Task: estimate the PBEsol on r2SCAN geometries result for an B atom occupying an Ta site in amorphous Ta$_{36}$Si$_{14}$N$_{50}$ (averaged over the different sites) (remark: not checked against measurements; a learned potential made the glass; only 1 site gave a value; sites were chosen for an easy hop of the host's atom).
Answer: migration barrier into a neighboring Ta vacancy 0.67 eV